Computed values

Q: What does r²SCAN+D3(BJ) give for Mg2AlGaAs2O2 (Pc) (remark: doubtful: it includes the strain energy of another functional's geometry)?
A: The energy of mixing from MgGaAsO and MgAlAsO in the Pca21 structure is 0.675 meV/atom.